La3Ag2NiSn3 (P-62m); DFT-LDA; mean density of states in a window of roughly ±0.2 eV centred on E_F 0.737 states/eV per atom
mercury(II) selenide (HgSe) (I4/mmm); DFT-LDA; mean density of states in a window of roughly ±0.2 eV centred on E_F 0.456 states/eV per atom; average Fermi velocity 7.572 10⁵ m/s
Cs2LiMnCl6 (Fm-3m); TPSS; mean density of states in a window of roughly ±0.2 eV centred on E_F 0.353 states/eV per atom; spin polarisation near the Fermi level 100 %; maximum local spin moment 3.734 μ_B
CoNiP (P4/nmm), (100) plane strained biaxially by +3%; WC (remark: doubtful: the average over energy may be far from the value at the Fermi level itself, and can even change the other way); mean density of states in a window of roughly ±0.2 eV centred on E_F 0.267 states/eV per atom